Simulation summary

formula & symmetry & system & method & remark & result \\
\hline
TmTlSe$_{2}$ & R-3m, #166 & - & hybrid DFT (HSE06) & - & undoped electrical conductivity over relaxation time along the a axis at 900 K 0.00034 ×10¹⁸ per Ω m s; intrinsic c-axis conductivity per unit relaxation time (σ$_{c}$/τ) at T = 900 K 0.00082 ×10¹⁸ per Ω m s \\
LiLaC$_{2}$N$_{4}$ & P2$_{1}$/m, #11 & - & DFT (r2SCAN) & - & formation energy from the elements -0.88 eV atom⁻¹ \\
ordered Ta$_{0.8}$Nb$_{0.2}$ & I4/m, #87 & - & PBEsol+SOC & - & ħω_p 7.6 eV; root-mean-square Fermi velocity 0.54 ×10⁶ m/s; total density of states at E$_{F}$ (spin up + spin down) 1.34 per eV per atom; λ 1.00; transport electron-phonon coupling constant 0.96; energy below which phonons contribute 50% of the transport coupling constant λ$_{tr}$ 13 meV \\
CaMg(AsO4)F & C2/c & at 300 K & DFT (r2SCAN) & - & upper cut-off frequency enclosing 50% of the integrated spectral thermal conductivity κ(ω) for 100 nm grains 115 cm-1; upper cut-off frequency enclosing 90% of the integrated spectral thermal conductivity κ(ω) for 100 nm grains 396 cm-1 \\
RhTaGe & Pnma, #62 & - & DFT (r2SCAN) & may be too low, without LO-TO splitting & upper limit of the phonon spectrum 297 cm-1 \\
BiAlNi$_{2}$Zr$_{2}$ & I-42d, #122 & - & DFT (r2SCAN) & - & upper limit of the phonon spectrum 325 cm-1; phonon band center 187 cm-1; first-moment Debye temperature 360 K; largest phonon band gap 21 cm-1; zero-point energy correction 34.9 meV per atom; specific heat capacity at constant volume c$_{V}$ (T = 298 K) 0.259 J g⁻¹ K⁻¹ \\
AgMg$_{3}$C$_{4}$O$_{12}$ & C2, #5 & - & hybrid DFT (HSE06) & - & optical permittivity ε$_{opt}$ 3.76; index of refraction (n) 1.94; birefringence magnitude 0.503; optical reflectivity at photon energies below E$_{g}$ 0.102; electronic polarizability α$_{e}$ 23.1 Å³ per formula unit \\
TiAsTe & Immm, #71 & mobile holes (h⁺) & HSE06+SOC & - & thermoelectric power at 600 K and a carrier density of 1e+18 cm⁻³ 13 μV/K; thermoelectric power at 600 K and a carrier density of 1e+19 cm⁻³ 13 μV/K; thermoelectric power at 600 K and a carrier density of 1e+20 cm⁻³ 20 μV/K; thermoelectric power at 600 K and a carrier density of 1e+21 cm⁻³ 42 μV/K \\
ordered Mg$_{0.75}$Hg$_{0.25}$S & Pmn2$_{1}$, #31 & - & DFT (r2SCAN) & - & refractive index n$_{a}$ (E ∥ a) 2.131; n (E ∥ b) 2.108; index of refraction for c-polarized light 2.137 \\
Ba2AlSnS5 & Cmc21 & - & r2SCAN+rVV10 & has imaginary modes; without LO-TO splitting & top zone-centre optical mode 480 cm-1 \\
HfZrTiNi3PdAs4 & Pm & - & HSE06+SOC & - & intrinsic Seebeck coefficient at 300 K with DOS scattering 11 μV/K; intrinsic Seebeck coefficient at 600 K with DOS scattering 15 μV/K; intrinsic Seebeck coefficient at 900 K with DOS scattering 18 μV/K \\
La3Si2O7Cl3 & P21 & - & DFT (r2SCAN) & - & maximum e$_{33}$ over all directions 0.66 C/m²; max. longitudinal piezo coefficient d 4.8 pC/N; maximum shear piezoelectric coefficient d 8.3 pC/N; magnitude of d$_{h}$ 5.5 pC/N; maximum longitudinal piezoelectric voltage coefficient g$_{33}$* 37.4 mV m/N; max. coupling kt² 2.4 % \\